Simulation summary

## HfO2 (space group Pca21), interstitial C
DFT (r2SCAN) results
remark: the spin is unsure; a lower state may be missing
N_unpaired (q = +4): 0.0
N_unpaired (q = +2): 0.0
N_unpaired (q = +1): 1
N_unpaired (q = 0): 0.0
N_unpaired (q = -1): 1
N_unpaired (q = -2): 0.0

## vacant O site near the junction of SiO2 with the (110) surface of Si, 2.6 Å into the amorphous SiO2 from interface 2, at a site bonded to 2 Si
hybrid DFT (HSE06) results
remark: one site in one model; this method missed its lab check
a_iso (29Si, atom with the most spin, q = +1): -1103.1 MHz

## wurtzite GaN (space group No. 186), rhenium dopant on a gallium site (ReGa), net spin 1 μB at charge +3 and 2 μB at charge +2
hybrid DFT (HSE06) results
remark: such energies were too low in their lab check
vertical emission energy for recombination of a conduction band electron with the defect in charge state +3: 2.12 eV
optical ionization energy (vertical) for hole detrapping from charge +3: 1.09 eV

## gas-phase oxidative-addition pathway from Ru(CH2CHCHCH2)(CO)2 + SiH4 to RuH(CH2CHCHCH2)(SiH3)(CO)2
PBE0-D3(BJ)//ωB97X-D3(BJ) results
remark: the same calculation in ωB97M-V missed its lab check on activation energies; a far lower saddle may exist
298 K enthalpy of the transition structure for elementary step 2 of 2 on the singlet PES relative to infinitely separated reactants: -83.8 kJ/mol

## Ta cluster with 6 atoms on a free-standing MoS2 single layer containing V_S at one in 16 top S sites, lowest form found, unreacted with the surface
rev-vdW-DF2 results
remark: the same calculation in r2SCAN+rVV10 missed its lab check; each separated part has a vacancy of its own; rests on an intact structure that is metastable against reacting with the surface
energy released per atom when isolated adatoms aggregate into the cluster (positive if exothermic): 0.03 eV
energy to remove one atom from the cluster as an isolated adatom: 0.90 eV
energy to split into supported clusters of 4 and 2 atoms: 1.72 eV
energy to split into supported clusters of 3 and 3 atoms: 2.17 eV

## Al-terminated CsCl-type RuAl(100) with one adsorbed C atom per cell, 142 Å² surface cell
PBEsol + Boltzmann transport results
remark: the same calculation in r2SCAN missed its lab check on pure metals; a wider cell would probably scatter more
fraction of drift momentum lost in surface scattering, 1 - p (0 if specular): 0.227
excess resistivity × film thickness per surface, thick-film limit: 1.92 μΩ cm nm
diffuse scattering cross section per defect: 30.5 Å²
rise in ρd above the clean-surface value, normalised to one defect per nm²: 2.58 μΩ cm nm

## Ba3CrN3 (barium chromium nitride) (space group No. 176), r2SCAN structure
HSE06 + Boltzmann transport with a constant mean free path results
remark: the same calculation in r2SCAN missed its lab check; the structure isn't fully relaxed; a component's sign depends on the scattering that is assumed; so anisotropic that a polycrystal's value can lie far from the mean; numerically unsure, as it hardly conducts in one direction
ordinary low-field Hall coefficient RH for B ∥ a at 295 K (negative for electrons): -3.43 ×10⁻¹⁰ m³/C
low-field ordinary Hall coefficient RH at 295 K for B ∥ c: 567 ×10⁻¹⁰ m³/C
orientationally averaged weak-field ordinary Hall coefficient at 295 K: 187 ×10⁻¹⁰ m³/C

## HCl + As(OH)2(OAs(OH)2) → AsCl(OH)2 + As(OH)3 (in water), undissociated molecules at 1 mol/L in pure water, no explicit solvent
PBE0-D3(BJ)/SMD//B3LYP-D4 results
remark: checked against only a few measurements
Gibbs free energy change for the reaction at 25 °C: -41.9 kJ/mol

## Os (space group No. 194), vacancy-trapped hydrogen, vacancies in equilibrium, under 1 bar of H2, if no compound forms
r2SCAN+rVV10 on rescaled r2SCAN geometries results
remark: not checked against measurements
log10 of the equilibrium concentration of dissolved H in atoms per host atom at 100 °C: -49.4
log10 of the equilibrium concentration of dissolved H in atoms per host atom at 400 °C: -28.8
log10 of the equilibrium concentration of dissolved H in atoms per host atom at 800 °C: -19.2

## dissociation step *CH3N(CH2)CH2CHN(CH2)CH3 → *CH3NCH2CHN(CH2)CH3 + *CH2 on the (100) facet of CoSi terminated by both Co and Si
harmonic transition-state theory on rev-vdW-DF2 results
remark: this method missed its lab check on barriers
200 °C forward rate constant, log10(k/s⁻¹): 2.5
300 °C forward rate constant, log10(k/s⁻¹): 4.4
400 °C forward rate constant, log10(k/s⁻¹): 5.8
log10(k_rev/s⁻¹) at 300 °C, per site at unit coverages: 1.7

## sphalerite-structure AlN:Dy (33.3 at.% of cations), stress-free, one quasi-random Al32Dy16N48 cell
DFT-PBEsol results
remark: not checked against measurements
cell parameter a: 4.653 angstrom

## Al3Ni (space group Pnma), interstitial Al
DFT (r2SCAN) results
remark: not checked against measurements; its lowest form is Al on Ni's site plus Ni interstitial
migration volume along c: -0.4 Å³
Vineyard attempt frequency along c: 53 THz
unstable-mode frequency (magnitude) at the saddle point for diffusion along [001]: 1.8 THz